DFT results

Crystal	Case	Method	Remark	Electric quadrupole coupling constant C_Q of the O-17 nucleus [MHz]
InGaZnO4 with an amorphous structure	O atom (bonded to 1 In and 2 Zn; to 1 In, 1 Ga and 2 Zn without the defect; 3.63 Å from the defect) at an O vacancy (charge 0; the missing O was bonded to 2 Ga and 1 Zn; nearest metals In at 2.1 Å, Zn at 2.1 Å, Ga at 2.2 Å, Ga at 2.9 Å and In at 3.2 Å)	LAK on r2SCAN geometries	such values missed their lab check; a learned potential made the glass	1.38